Simulation summary

According to PBEsol, Ba₂IrO₆(110) surface (#225) (thickness t = 11.4 Å) has a density of electronic states g(E) within roughly 0.2 eV on either side of the Fermi level of 0.685 states/eV per atom. According to HSE06, neutral V(Nb) (site 2 of 3) in GeNb₅ (#65) (in the germanium-rich limit, using a cell of 24 atoms) (remark: doubtful: it includes the strain energy of another functional's geometry) has an E_form of 3.19 eV. At the HSE06 level, a substitutional vanadium impurity at the Ti site in Fe₂O₅Ti (#15) (1 out of 4) (remark: doubtful: it includes the strain energy of another functional's geometry) shows a substitution energy E_sub of 1.83 eV. According to r2SCAN+D4, neutral V(Al) (site 1 of 3) in Al₂GaInP₄ (#115) (32-atom supercell, referenced to the pure elements) has an E_form of 5.49 eV. According to mTASK, AgCoCs₂I₆ (#164) has a calculated electronic band gap of 1.08 eV. According to HSE06, Pb₅S₃Se₃Sn (#8) has a lowest photon energy hν with α ≥ 10 μm⁻¹ of 1.738 eV, a reflectance at 589 nm of 45.07 %, a refractive index at a wavelength of 589 nm of 4.865, an extinction coefficient κ (λ = 589 nm) of 1.014, a refractive index at a wavelength of 193 nm of 0.846 and an extinction coefficient κ (λ = 193 nm) of 1.700. According to HSE06, TaVSi (Pnma) has a density of electronic states g(E) within roughly 0.4 eV on either side of the Fermi level of 0.292 states/eV per atom. According to r²SCAN, HfIr₁₀Ta₅ (#10) has a volumetric mass density of 19.97 g cm⁻³, a mean nearest-neighbour distance of 2.696 Å, a lattice parameter along the a axis of 5.613 Å, a unit cell dimension b of 3.979 Å, a lattice parameter c of 11.19 Å and an angle β between the conventional lattice vectors a and c of 90.54 °. At the PBEsol level, FePd2Ni6 (C2/m) shows an average volume per atom of 11.5 Å3/atom. According to PBEsol, Al₂AsGa₂Sb₃ (#8) (remark: without LO-TO splitting) has an ω_max(Γ) of 345 cm⁻¹. According to r2SCAN+D3(BJ), PdPtSTe₃ (#156) has a lattice parameter along the a axis of 3.948 Å, a lattice parameter c of 10.01 Å, a volumetric mass density of 8.808 g cm⁻³, a mean nearest-neighbour distance of 2.628 Å and an average interlayer distance d of 10.01 Å. At the PBEsol level, BaCuO₆Te (#149) shows an E_f of -1.36 eV atom⁻¹. According to PBEsol, Cl₈F₂In₄TiV (#139) has a volumetric mass density of 3.606 g cm⁻³, a mean nearest-neighbour distance of 2.476 Å, a lattice parameter along the a axis of 10.21 Å, a lattice parameter c of 7.776 Å, an average distance between Ti and its 2 nearest neighbours of 1.907 Å and an average distance between V and its 2 nearest neighbours of 1.981 Å. At the HSE06 level, BaH₄Mg(110) surface (#63) (thickness t = 11.8 Å) shows a slab thickness d between the centres of the outermost atoms of 10.98 Å and a smallest interatomic separation of 1.856 Å. At the PBEsol level, MgPd₃ (#69) shows a bulk modulus B0 of 152 GPa. At the r²SCAN level, the (10-11) surface of Rh3Sn4 (R-3m) (10.5 Å film) shows a vacuum work function of 4.32 eV. According to vdW-DF2, Cr₂MoW₃(101) surface (#123) (thickness t = 11.6 Å) (remark: doubtful: it includes the strain energy of another functional's geometry) has a surface energy σ of 2.89 J m⁻². According to HISS+SOC, Hg₃MgS₃Se(112̄0) surface (#160) (thickness t = 6.3 Å) has a calculated direct gap Eg,dir of 2.362 eV. According to r²SCAN, Cu(Ga) in GaInLa₂ (#123) (1 out of 8) has a lattice parameter along the a axis of 3.845 Å, a lattice parameter c of 7.778 Å, an average distance from the dopant site to its 8 nearest neighbors of 3.227 Å and a change in average atomic volume of -0.375 %. According to r²SCAN, Ca₃In₂Mg₃ (#189) has a lattice parameter along the a axis of 7.997 Å, a lattice parameter c of 4.256 Å, a volumetric mass density of 2.978 g cm⁻³, a mean nearest-neighbour distance of 3.169 Å and a smallest interatomic separation of 3.131 Å. At the HISS level, HfPdTaTi(110) surface (#99) (thickness t = 6.8 Å) shows a calculated electronic band gap of 0.00 eV. According to HSE06, a substitutional vanadium impurity at the Zn site in CdTe₂Zn (#156) (1 out of 9) has a calculated energy of the lowest unoccupied state relative to the highest occupied state of 1.118 eV, a total spin magnetic moment of the cell of 3 Bohr magnetons and a largest atomic spin magnetic moment of 2.638 Bohr magnetons. According to r2SCAN+rVV10, neutral Oᵢ in PtSe₈Sn₂Ti (#156) (36-atom supercell, referenced to the pure elements) has an E_form of -0.46 eV. According to PBEsol, Ni₅Pt₃(110) surface (#123) (thickness t = 9.4 Å) has a mean nearest-neighbour distance of 2.464 Å, a slab thickness d between the centres of the outermost atoms of 7.550 Å and a smallest interatomic separation of 2.351 Å. At the HSE06 level, Al₂CoCu(110) surface (#225) (thickness t = 6.1 Å) (remark: doubtful: it includes the strain energy of another functional's geometry) shows a surface energy σ of 1.56 J m⁻². At the HSE12 level, double perovskite CaF₆He₂Zr(110) surface (thickness t = 9.0 Å) shows a valence band maximum below the vacuum level of 10.36 eV. According to r²SCAN, neutral Hᵢ in GeIr₄La₂Sn₃ (#115) (30-atom supercell, referenced to the pure elements) has an E_form of -0.10 eV. According to HSE06, neutral V(Li) (site 3 of 3) in Br₆Li₃Lu (#5) (30-atom supercell, referenced to the pure elements) (remark: doubtful: it includes the strain energy of another functional's geometry) has an E_form of 4.81 eV. At the HSE12 level, Hf₅In (#189) shows a density of electronic states g(E) within roughly 0.2 eV on either side of the Fermi level of 0.446 states/eV per atom. At the r²SCAN level, CaRb₂Sn (#63) shows an average volume per atom of 52.1 Å3/atom. At the HSE06 level, Ag₂SrTe₂(101̄1) surface (#164) (thickness t = 14.2 Å) shows a calculated direct gap Eg,dir of 1.920 eV. At the MACE-MPA-0 (machine-learned potential) level, Zr4Ir4Fe3Co (P2/m) shows a polycrystalline shear modulus in the Voigt-Reuss-Hill approximation of 75.27 GPa, an aggregate Young's modulus Y (VRH) of 199.3 GPa, a Γ-point frequency of the computational cell's topmost phonon branch of 303.8 cm⁻¹, a ΔH_mix relative to ZrIrCo (Imma) and ZrIrFe (Imma) of -1.903 meV atom⁻¹, a Poisson's ratio νH in the Hill approximation of 0.324 and a longitudinal acoustic velocity (polycrystalline average) of 4.929 km/s.